Computed values

trigonal Si3H in P-3m1, No. 164, nanosheet, 1 layer | PET-MAD-S 1.6 (machine-learned potential) (remark: doubtful: it includes the strain energy of another functional's geometry) | formation energy from the elements: 0.0 eV per atom
rock-salt CsCl, S substitutional on Cl, 1 in 16 | DFT (LDA) | calculated widest gap in the density of states around EF: 3.165 eV | calculated highest occupied to lowest unoccupied eigenvalue gap: 0.000 eV [experiment: undoped CsCl (Pm-3m): band gap 8.3 eV]
zinc-blende GaSb(110) in F-43m, No. 216, 6.5 Å film | LAK | conduction band minimum below the vacuum level: 4.5 eV [experiment: electron affinity 4.06 eV (single crystal, (110) face, photoelectric threshold minus gap)]
monoclinic TaNbO5 in Pm, No. 6, Ti substitutional on Nb, 1 in 4 | DFT-PBE | substitution energy: 1.0 eV
orthorhombic FeB(001) in Pnma, No. 62, 7.9 Å film | optB88-vdW | net spin moment: 0.8 μB/atom
BaCuInH6 in F-43m | DFT-PBEsol | average DOS within approximately ±0.2 eV of the Fermi level: 0.126 states/eV per atom
triclinic Zr3Ti10Mo2N15 in P1, No. 1, close pair | DFT-r2SCAN | closest separation of the Mo atom pair: 2.771 Å
stannite Cu2HgSnSe4 in I-42m, neutral Se-on-Sn antisite, 32-atom cell | DFT-r2SCAN | calculated highest occupied to lowest unoccupied eigenvalue gap: 0.087 eV